Simulation summary

| compound | case | functional | remark | oxygen-17 quadrupolar coupling C_Q [MHz] | quadrupolar asymmetry parameter ηQ |
|---|---|---|---|---|---|
| InGaZnO4 in the amorphous phase | O atom (of a hydroxyl; neighbours Ga at 2.00 Å (which has 5 O), Zn at 2.04 Å (5 O), In at 2.31 Å (5 O); H at 0.972 Å; 0.97 Å from the defect) at interstitial H (charge -1; as a hydroxyl; nearest metals Ga at 2.3 Å, Ga at 2.4 Å, Zn at 2.4 Å, In at 2.6 Å and Zn at 2.7 Å) | LAK on r2SCAN geometries | such values missed their lab check; a learned potential made the glass; it may ionize in a larger cell; metals trap two of the electrons, and in HSE06 such forms are almost never as stable as charge +1; includes a lasting rearrangement of the glass | -6.97 | 0.28 |